Calculated properties

fluorinated m-HfO₂(-111) slab with F coverage of 18.3 nm⁻², recoil ejection of HfF from the surface, outward-normal kick to the whole HfF group incl. shared ligands, 4 Hf-O, 3 Hf-F and 1 F-Hf bonds to the surface, Hf 2.72 Å below the highest atom, 1.31 nm² cell, 0 K, one trajectory, 22.25 eV recoil, departing fragment = kicked atoms plus ligands that stayed on them, minus any that broke away by r2SCAN molecular dynamics (remark: may be off, as the trajectory didn't conserve energy well) -> force pulling the departing fragment back (at 12.83 fs) 7.08 eV/Å, force pulling the departing fragment back (at 23.25 fs) 6.14 eV/Å, force pulling the departing fragment back (at 36.81 fs) 4.81 eV/Å, force pulling the departing fragment back (at 50.22 fs) 3.05 eV/Å, force pulling the departing fragment back (at 64.62 fs) -2.70 eV/Å, force pulling the departing fragment back (at 79.71 fs) 4.37 eV/Å